Calculated properties

We ran r2SCAN on the recoil ejection of Mo from the surface of clean Mo(100) (kick 25° from the outward normal at a random open azimuth to the Mo atom, which has 9 Mo-Mo bonds to the surface and is outermost, 0.79 nm² cell at 0 K) and found that its average Mo-Mo bond length to the surface before the kick is 2.92 Å, its atoms-in-molecules (AIM) charge on the kicked Mo before the impulse is -0.09 e and its pre-recoil average Bader net charge of the molybdenum atoms bonded to it is -0.02 e.